Computed values

Formula; Space group; System; Method; Remark; Result
MnFe2Co; P-6m2; -; RPBE; doubtful; net magnetic moment 0.8 μB/atom
Al2SeS; -; two-dimensional crystal, bilayer, 0° twist, Se at the hollow site; HSEsol; doubtful; ionization energy 6.4 eV
PdPt; P4/nmm; SL with (m, n) = (2, 2); PET-OMat-S (machine-learned potential); -; volume 15 Å³/atom
YNiC2; Amm2; -; GGA-PBEsol; -; density of states within about 0.4 eV of the Fermi level 0.320 states/eV per atom
IrPd; Pmmm; 3 + 3 superlattice; PET-OMAD-S (machine-learned potential); -; "shear modulus (Hill average) 123.7 GPa; Young's modulus (Hill average) 320.8 GPa; Poisson's ratio (Hill average) 0.297; longitudinal speed of sound in a polycrystal 4.959 km/s; transverse speed of sound in a polycrystal 2.665 km/s; elastic Debye temperature 365.5 K"
BaSrHf2O6; P4/mmm; -; GGA-PBE; -; volume 14 Å³/atom
RbNaH2O2; Pm; -; RPBE; -; volume 19 Å³/atom
BN (boron nitride); -; two-dimensional crystal, 2L, θ = 180°, N atop B; r2SCAN+rVV10; -; binding energy of the two layers 0.317 J/m²
ZrS2 (zirconium disulphide); -; two-dimensional crystal, 2L, θ = 180°, S atop Zr; LDA; doubtful; electron affinity 5.9 eV
Sn (elemental tin); P63/mmc; -; MS2; doubtful; density of states within about 0.4 eV of the Fermi level 0.580 states/eV per atom
Au2AlPbO4; P-3m1; SL with (m, n) = (1, 1); SevenNet-0 (machine-learned potential); -; volume 14 Å³/atom
AlInB2Sb4; P-4m2; 2 + 2 superlattice; GGA-PBEsol; -; volume 24 Å³/atom
InGaSe2; -; two-dimensional crystal, 2L, θ = 180°, Se atop In; HSE; doubtful; electron affinity 4.4 eV
Al3Ga3As2Sb4; Pc; SL with (m, n) = (2, 2); GGA-PBE; -; volume 28 Å³/atom
Sn2Pb2S2SeTe; Pm; SL with (m, n) = (2, 2); GGA-PBE; -; theoretical band gap 0.0 eV
W3Re; P42/mmc; -; MACE-MPA-0 (machine-learned potential); -; formation energy 0.2 eV/atom
In2AlNSb2; I-4m2; -; PBE+SOC; -; theoretical band gap 0.0 eV
WSeTe; -; two-dimensional crystal, 2L, θ = 180°, Te atop W; HSE; -; theoretical band gap 1.2 eV
Bi2AlRuO6; R3; 1 + 1 superlattice; r²SCAN; -; net magnetic moment 0.1 μB/atom
SnBiSbTe4; -; two-dimensional crystal, 180°-twisted bilayer with Te directly above non-interfacial Te; r²SCAN; doubtful; ionization energy 4.9 eV
WSTe; P63mc; -; HSE06@PBE; -; theoretical band gap 0.9 eV
TaNbAsP; Pmm2; 1 + 1 superlattice; GGA-PBE; -; density of states within about 0.4 eV of the Fermi level 0.246 states/eV per atom
Ag5CuSn2; Pmm2; -; PET-MAD-S 1.6 (machine-learned potential); -; volume 18 Å³/atom
H2Cd2O2BrCl; P3m1; SL with (m, n) = (2, 2); SevenNet-l3i5 (machine-learned potential); -; formation energy -1.1 eV/atom
Ge2Sb2S5; -; two-dimensional crystal; PBE0@PBE; -; ionization energy 6.0 eV
SnPbSi4Ge6; Pmm2; SL with (m, n) = (1, 1); PET-MAD-S 1.6 (machine-learned potential); -; bulk modulus 66 GPa
calcite-type gallium orthoborate; -; -; GW (G0W0@PBE); -; theoretical band gap 6.6 eV
HfZrSe2Te2; Cm; 1 + 1 superlattice; PBE+D3(BJ); -; "mean distance from Hf to its 6 nearest neighbours 2.772 Å; mean distance from Zr to its 6 nearest neighbours 2.788 Å"
SnZnTe2; -; two-dimensional crystal, bilayer, 180° twist, Te above a hollow site; r2SCAN+D3(BJ); doubtful; ionization energy 5.9 eV
Ta2CN; P-62m; SL with (m, n) = (2, 2); r²SCAN; -; volume 12 Å³/atom
WMoSe2S2; P-6m2; SL with (m, n) = (2, 2); GGA-PBE; doubtful: it includes the strain energy of another functional's geometry; formation energy -0.7 eV/atom
Sb2Te3; -; sheet; LDA; -; theoretical smallest direct gap 0.929 eV